When the monoclinic Ag₂CdSiSe₃S(001) surface (Cm, no. 8) (top layer a half-occupied layer of Ag, then Se, from the bulk band edges) is calculated with r2SCAN+rVV10, the electron affinity is 4.29 eV.
When the (11-20) surface of Mg2SeS (P3m1) (ending in Mg2SeS over Mg2SeS, from the bulk band edges) is calculated with DFT (r2SCAN), the electron affinity is 3.02 eV.
We ran hybrid DFT (HSE06) on the orthorhombic Ga₂SnSe₄(010) surface (Cccm, no. 66) (top layer a half-occupied layer of Sn, then Se, from the bulk band edges) and found that its electron affinity is 3.36 eV.
When the orthorhombic BaDy₂NiO₅(011) surface (Immm, no. 71) (top layer a half-occupied layer of Ba, then O, from the bulk band edges) is calculated with hybrid DFT (HSE06) (remark: 4f levels left out), the electron affinity is -0.07 eV.